diamond cubic Si, v_Si-Zn_Si, charge -1, spin 1/2, about Cs symmetry, nucleus: Si with 3 Si at 2.36 to 2.39 Å and 1 Zn at 2.78 Å, with the most spin by DD-PBE0 on HSE06 geometries (remark: the isotropic part lacks core polarization) => ²⁹Si a_iso -239 MHz, ²⁹Si anisotropic HFCC A_aniso (A∥ = A_iso + 2A_aniso) -19.9 MHz